Computed values

* La2Ni3IrGe4 (lanthanum nickel iridium germanide) [#115]: DFT-r2SCAN occupation n_5d per La atom 2.3, mean energy of the filled lanthanum 5d states measured from the Fermi level -2.92 eV, occupation n_4f per La atom 0.2, mean energy of the filled lanthanum 4f states measured from the Fermi level -2.00 eV, occupation n_3d per Ni atom 8.8, mean energy of the filled nickel 3d states measured from the Fermi level -2.12 eV
* Na4Y3ScO8 [R-3m]: DFT-r2SCAN occupation n_4d per Y atom 1.3, occupied Y 4d band center relative to the valence band maximum -1.78 eV, occupation n_3d per Sc atom 1.2, occupied Sc 3d band center relative to the valence band maximum -1.66 eV, occupation n_2p per O atom 5.1, occupied O 2p band center relative to the valence band maximum -1.19 eV
* intermetallic Hf4CoCu [#123]: DFT-r2SCAN occupation n_5d per Hf atom 3.2, mean energy of the filled hafnium 5d states measured from the Fermi level -1.73 eV, occupation n_3d per Co atom 7.8, mean energy of the filled cobalt 3d states measured from the Fermi level -2.24 eV, occupation n_3d per Cu atom 9.7, mean energy of the filled copper 3d states measured from the Fermi level -3.42 eV
* CrFe5Pt6 [Cmmm]: DFT-r2SCAN occupation n_3d per Cr atom 4.9, mean energy of the filled chromium 3d states measured from the Fermi level -2.46 eV, occupation n_3d per Fe atom 6.5, mean energy of the filled iron 3d states measured from the Fermi level -3.38 eV, occupation n_5d per Pt atom 9.0, mean energy of the filled platinum 5d states measured from the Fermi level -3.90 eV